Calculations on HfGeSi₂O₈ (C222, no. 21) with GGA-PBE (remark: doubtful: it includes the strain energy of another functional's geometry) yield an energy of mixing from HfSiO4 and GeSiO4 in the I-4m2 structure of 37.57 meV/atom.